Simulation summary

Within rev-vdW-DF2, the reaction Rh(C2H4)2(Cp)* → Rh(C2H4)(Cp)* + C2H4* on Rh(100) (remark: an earlier saddle may be higher) is found to have a stretched Rh-C bond length in the TS geometry (bond breaking) of 2.72 Å, an imaginary frequency of the transition state (magnitude, rigid slab) of 177 1/cm, a net Bader charge of the adsorbate at the transition state of -0.46 e and a ZPE correction to Ea,fwd of -0.09 eV.